[hybrid DFT (HSE06)] FeAl2 in Fd-3m, neutral Fe vacancy, 24-atom cell: DOS near E_F (about ±0.4 eV) = 0.296 states/eV per atom, spin polarization around the Fermi energy = -14.41 %, total spin moment m_s of the cell = 10.49 μB, largest on-site spin moment = 2.570 μB
[DFT (r2SCAN)] Nb14PtSn in Cmmm, Pt_Nb^{0} (site 2 of 6), supercell size: 32 atoms: DOS near E_F (about ±0.4 eV) = 0.870 states/eV per atom
[DFT (PBEsol)] PdTlY in P31m, Y_Pd^{0} (next to 3 Tl and 6 Y), supercell size: 27 atoms: DOS near E_F (about ±0.4 eV) = 0.601 states/eV per atom
[DFT (LDA)] As3In5Sb2 in C2/m, As_In^{0} (site 1 of 3), supercell size: 30 atoms: DOS near E_F (about ±0.4 eV) = 0.514 states/eV per atom
[r2SCAN+D3(BJ)-ATM] Au4CuGa2 in Pbam, v_Au^{0} (13-fold site), supercell size: 28 atoms: DOS near E_F (about ±0.4 eV) = 0.300 states/eV per atom
[SG4] Ga5Zn3 in R-3m (remark: doubtful): DOS near E_F (about ±0.4 eV) = 0.374 states/eV per atom
[PBEsol+U] delta-NTi, Ce_Ti, 1-in-16 replacement: DOS near E_F (about ±0.4 eV) = 0.416 states/eV per atom
[hybrid DFT (HSE06)] Ge2HfZr in R-3m, v_Hf^{0}, supercell size: 52 atoms: DOS near E_F (about ±0.4 eV) = 0.260 states/eV per atom
[hybrid DFT (HSE06)] AlIn7 in P-6m2: DOS near E_F (about ±0.4 eV) = 0.409 states/eV per atom
[rVV10] HfSe2Te2Ti in P3m1, As_Te (site 1 of 4), 1-in-12 replacement: DOS near E_F (about ±0.4 eV) = 0.420 states/eV per atom
[MVS] N2NbY in P63/mmc, Zr_Nb, 1-in-8 replacement: DOS near E_F (about ±0.4 eV) = 0.126 states/eV per atom
[hybrid DFT (HSE06)] Zr5Ge3 in P63/mcm: DOS near E_F (about ±0.4 eV) = 0.380 states/eV per atom